Computed values

| crystal | space group | method | result |
|---|---|---|---|
| AgAu5Sn2 | I4/mmm, No. 139 | HSE06 | formation energy from the elements 0.0 eV per atom |
| Mo2SeTe3 | Pm, No. 6 | r²SCAN+rVV10 | mean atomic volume 25 A^3/atom |